DFT results

HSE run on wurtzite ZnO (P63mc, no. 186), substitutional vanadium on the Zn site, charge +1, spin 1, about C3v symmetry, nucleus: Zn with 4 O at 1.95 to 2.04 Å, 3.22 Å from the atom with the most spin, mean of 3 alike finished: quadrupole coupling constant of ⁶⁷Zn = 13.7 MHz, quadrupole asymmetry parameter = 0.26, N↑ − N↓ in the atom's Voronoi cell = 0.002 electrons, l = 0 projected spin population in the atom's PAW sphere = 0.001 electrons, PAW-sphere p spin population of the atom = 0.001 electrons